First-principles data

According to rev-vdW-DF2, the band of the O-H stretch of OH bonded to Hf (the highest in wavenumber of 3 such; one mode per cell) at the reacting site before the step Hf-O-H* + ZrCl4 → Hf-O-ZrCl3* + HCl (earlier: HfCl4 binds at O-H and loses Cl as HCl, then H2O replaces the grafted group's Cl with OH, releasing HCl (three times)) on α-cristobalite SiO2(101) with a single-silanol density of 4.9 nm⁻² (1.6 nm² surface cell) has a mean length of the stretching bonds of 0.964 Å. According to r²SCAN+rVV10, the band of the antisymmetric Hf-O stretch of O bonded to three Hf (mixed with the Hf-F stretch of F bonded to Hf; skeletal bend at Hf bonded to F and five O; one mode per cell) on amorphous HfO2 slab bearing 6.7 F atoms per nm² of surface (1.2 nm² surface cell) (remark: one small patch, and a learned potential made the glass) has a mean length of the stretching bonds of 1.962 Å, a Cartesian force constant between the bond's two atoms (along the bond) of 16.5 eV/Å² and a share of the named motion in the band of 37 %.